{"formula": "Pt diffusion in bulk Ru", "xc": "DFT (r2SCAN)", "remark": "this method missed its lab check", "migration barrier of the pair of substitutional Pt and a vacancy on Ru sites [eV]": 2.43}